Computed values

Crystal  Space group  Method  n(Mo 4d) per atom summed over filled states  Barycentre of the filled part of the Mo 4d band referenced to the valence band edge Ev [eV]  n(F 2p) per atom summed over filled states  Barycentre of the filled part of the F 2p band referenced to the valence band edge Ev [eV]
SrMoF₇  P2₁, #4  r2SCAN+U  3.1  -5.37  5.6  -4.06